Simulation summary

| formula | case | theory | remark | I_IR per cell (in-plane, x + y) [km/mol] |
|---|---|---|---|---|
| α-quartz SiO₂(0001) with 9.7 geminal SiOH/nm² | band of the O-H stretch of hydrogen-bonded OH bonded to Si (the lower in wavenumber of 2 such; 2 modes per cell) at the reacting site before the step O-H* + SiMe3(NMe2) → O-SiMe3* + HNMe2, simulation cell of 1.4 nm² | PBEsol | not checked against measurements; rough, from few k-points | 4100 |